Within r²SCAN+rVV10 with independent particles and HSE06's gap, at long wavelengths, Cd3TeS2 (Fdd2) (gap: HSE06, wavelength: 589, thickness: 500) is found to have a long-wavelength refractive index (IPA) of 2.46 and a long-wavelength birefringence in the independent-particle approximation of 0.006. Within r²SCAN with independent particles and HSE06's gap, at long wavelengths, SrCu2GeS4 (P3_221) (gap: HSE06, wavelength: 589, thickness: 500) is found to have a long-wavelength refractive index (IPA) of 2.48 and a long-wavelength birefringence in the independent-particle approximation of 0.001. Within r²SCAN with independent particles and HSE06's gap, at long wavelengths, Ba3Mo2O9 (R-3c) (gap: HSE06, wavelength: 589, thickness: 500) is found to have a long-wavelength refractive index (IPA) of 2.09 and a long-wavelength birefringence in the independent-particle approximation of 0.118. TlBC4N4 (I41/a) (gap: G0W0, wavelength: 589, thickness: 500) was studied in r²SCAN+rVV10 with independent particles and G0W0's gap, at long wavelengths, where its long-wavelength refractive index (IPA) equals 1.65 and its long-wavelength birefringence in the independent-particle approximation equals 0.020. ordered In0.75Ga0.25P (P-43m) (gap: HSE06, wavelength: 589, thickness: 500) was studied in r²SCAN with independent particles and HSE06's gap, at long wavelengths, where its long-wavelength refractive index (IPA) equals 3.02 and its long-wavelength birefringence in the independent-particle approximation equals 0.000. Within r²SCAN with independent particles and HSE06's gap, at long wavelengths, Sr3(BO3)P (P6_3/mmc) (gap: HSE06, wavelength: 589, thickness: 500) is found to have a long-wavelength refractive index (IPA) of 2.10 and a long-wavelength birefringence in the independent-particle approximation of 0.073. Within r²SCAN with independent particles and HSE06's gap, at long wavelengths, calcite-type AlBO3 (R-3c) (gap: HSE06, wavelength: 193, thickness: 500) is found to have a long-wavelength refractive index (IPA) of 1.71 and a long-wavelength birefringence in the independent-particle approximation of 0.067. Within r²SCAN with independent particles and HSE06's gap, at long wavelengths, Sr3GaN3 (P6_3/m) (gap: HSE06, wavelength: 589, thickness: 500) is found to have a long-wavelength refractive index (IPA) of 2.41 and a long-wavelength birefringence in the independent-particle approximation of 0.425. defect chalcopyrite MnGa2S4 (gap: HSE06, wavelength: 589, thickness: 500) was studied in r²SCAN with independent particles and HSE06's gap, at long wavelengths, where its long-wavelength refractive index (IPA) equals 2.29 and its long-wavelength birefringence in the independent-particle approximation equals 0.019. Within r²SCAN with independent particles and HSE06's gap, at long wavelengths, ScInS3 (Cmc2_1) (gap: HSE06, wavelength: 589, thickness: 500) is found to have a long-wavelength refractive index (IPA) of 2.42 and a long-wavelength birefringence in the independent-particle approximation of 0.206. BaSn3O4 (P-62c) (gap: G0W0, wavelength: 589, thickness: 500) was studied in r²SCAN+rVV10 with independent particles and G0W0's gap, at long wavelengths, where its long-wavelength refractive index (IPA) equals 2.27 and its long-wavelength birefringence in the independent-particle approximation equals 0.065. Within r²SCAN with independent particles and HSE06's gap, at long wavelengths, ordered Mg0.8Cd0.2Te (I-4) (gap: HSE06, wavelength: 589, thickness: 500) is found to have a long-wavelength refractive index (IPA) of 2.34 and a long-wavelength birefringence in the independent-particle approximation of 0.000. Rb3CuO2 (P2_1/c) (gap: HSE06, wavelength: 589, thickness: 500) was studied in r²SCAN with independent particles and HSE06's gap, at long wavelengths, where its long-wavelength refractive index (IPA) equals 1.77 and its long-wavelength birefringence in the independent-particle approximation equals 0.020. ZrCuSiAs-type LaZnAsO (gap: HSE06, wavelength: 589, thickness: 500) was studied in r²SCAN with independent particles and HSE06's gap, at long wavelengths, where its long-wavelength refractive index (IPA) equals 2.94 and its long-wavelength birefringence in the independent-particle approximation equals 0.178. Within r²SCAN with independent particles and HSE06's gap, at long wavelengths, RbLuO2 (R-3m) (gap: HSE06, wavelength: 589, thickness: 500) is found to have a long-wavelength refractive index (IPA) of 1.86 and a long-wavelength birefringence in the independent-particle approximation of 0.057. Li3TlNb8O22 (P1) (gap: own, wavelength: 589, thickness: 500) was studied in r²SCAN with independent particles and r²SCANh's gap, at long wavelengths, where its long-wavelength refractive index (IPA) equals 2.29 and its long-wavelength birefringence in the independent-particle approximation equals 0.091. Within r²SCAN+rVV10 with independent particles and G0W0's gap, at long wavelengths, Re3Se4Br (P2_1/c) (gap: G0W0, wavelength: 589, thickness: 500) is found to have a long-wavelength refractive index (IPA) of 3.02 and a long-wavelength birefringence in the independent-particle approximation of 0.178. Within r²SCAN with independent particles and HSE06's gap, at long wavelengths, Li23CuNb8O32 (Cm) (gap: HSE06, wavelength: 589, thickness: 500) is found to have a long-wavelength refractive index (IPA) of 1.97 and a long-wavelength birefringence in the independent-particle approximation of 0.038. monoclinic ZrO2 (P21/c) (gap: HSE06, wavelength: 589, thickness: 500) was studied in r²SCAN with independent particles and HSE06's gap, at long wavelengths, where its long-wavelength refractive index (IPA) equals 2.12 and its long-wavelength birefringence in the independent-particle approximation equals 0.081. In the lab, it shows a refractive index of 2.13 (monoclinic, at 589 nm) and a size of the birefringence of 0.07 (baddeleyite, single crystal, at 589 nm). Within r²SCAN with independent particles and HSE06's gap, at long wavelengths, ordered Cd0.5Zn0.5Te (I-42d) (gap: HSE06, wavelength: 589, thickness: 500) is found to have a long-wavelength refractive index (IPA) of 2.71 and a long-wavelength birefringence in the independent-particle approximation of 0.017. rock salt SrO (gap: HSE06, wavelength: 589, thickness: 500) was studied in r²SCAN with independent particles and HSE06's gap, at long wavelengths, where its long-wavelength refractive index (IPA) equals 1.82 and its long-wavelength birefringence in the independent-particle approximation equals 0.000. Experiment gives SrO (Fm-3m) a refractive index of 1.802 (extrapolated to infinite wavelength). Cd2ZnS3 (Imm2) (gap: HSE06, wavelength: 589, thickness: 500) was studied in r²SCAN with independent particles and HSE06's gap, at long wavelengths, where its long-wavelength refractive index (IPA) equals 2.29 and its long-wavelength birefringence in the independent-particle approximation equals 0.015. CaPtF6 (R-3) (gap: HSE06, wavelength: 589, thickness: 500) was studied in r²SCAN with independent particles and HSE06's gap, at long wavelengths, where its long-wavelength refractive index (IPA) equals 1.58 and its long-wavelength birefringence in the independent-particle approximation equals 0.019. Within r²SCAN with independent particles and HSE06's gap, at long wavelengths, Ca2SiSe4 (Pnma) (gap: HSE06, wavelength: 589, thickness: 500) is found to have a long-wavelength refractive index (IPA) of 2.19 and a long-wavelength birefringence in the independent-particle approximation of 0.050.